Calculated properties

With vdW-DF-C09, we obtain for the (101̄1) Ti₂V₄W₃ surface (P3̄m1) (slab thickness = 10.2 Å) (remark: doubtful) a work function of 3.1 eV.
Calculations on SrPb₂Te₂Se (C2/m) with DFT (PBEsol) yield a calculated band gap of 1.2 eV.
Calculations on the (001) Ta₃Mo surface (Imma) (slab thickness = 9.2 Å) with hybrid DFT (HSE06) yield a calculated band gap of 0.0 eV.
With HISS, we obtain for a (010) film of IrRhAl4 (about 7 Å thick (on the ordered crystal's own axes)) a calculated band gap of 0.0 eV.
With DFT (r2SCAN), we obtain for Bi₂SeO₆ (Ccce) a calculated band gap of 2.7 eV.
With vdW-DF3-opt1, we obtain for the (0001) D024 TiPt₃ surface (P6₃/mmc) (slab thickness = 6.7 Å) a calculated band gap of 0.0 eV.
With DD-RSH-CAM, we obtain for Se substituting for P (site 4 of 7) in Al6BP7 (R3m) (1 in 21) (remark: doubtful) a net spin moment of the cell of 1 μB.
Calculations on the (112̄0) Sc₄GaAlN₂ surface (P6̄m2) (slab thickness = 8.0 Å) with PET-OMAD-S (machine-learned potential) yield a surface energy of 1.5 J/m².
Calculations on Bi-site Pb in SrBi₂Al₂O₇ (R32) (substitution level 1/8) with TASK yield a net spin moment of the cell of 0.997 μB and a largest spin moment on one atom of 0.197 μB.
Calculations on the (112̄0) CrRh₃ surface (P6̄m2) (slab thickness = 4.0 Å) with DFT (PBEsol) yield a density of states within about 0.2 eV of the Fermi level of 1.524 states/eV per atom.
Calculations on the (110) MgIr₄ surface (I4/m) (slab thickness = 17.2 Å) with hybrid DFT (HSE06) (remark: doubtful: it includes the strain energy of another functional's geometry) yield a surface energy of 3.3 J/m².
Calculations on the (110) surface of La5Ga2 (Ibam) (14.0 Å film) with DFT (r2SCAN) yield a mean distance to the nearest neighbour of 3.163 Å, a distance between the film's outermost nuclei of 13.44 Å and a shortest distance between two atoms of 3.053 Å.
With hybrid DFT (HSE06), we obtain for the (101̄0) Zr₃PtNi₂Zn₃ surface (P6̄2m) (slab thickness = 6.0 Å) a work function of 3.5 eV.
Calculations on a (10-10) film of Ca₂MgRh₃ (approximately 10 Å thick, indexed in the ordered unit cell, with Sr on the outermost Ca sites) with hybrid DFT (HSE06) yield a density of states within about 0.2 eV of the Fermi level of 0.496 states/eV per atom.
With hybrid DFT (HSE06), we obtain for the (100) Sc₂SbBi surface (Pbcm) (slab thickness = 8.3 Å) (remark: doubtful) a calculated smallest direct gap of 0.208 eV.
Calculations on a (010) slab of barium manganese fluoride (BaMnF₄) (Cmc2₁) (slab thickness = 22.6 Å) with DFT (PBEsol) (remark: not the ground state) yield a largest spin moment on one atom of 4.293 μB.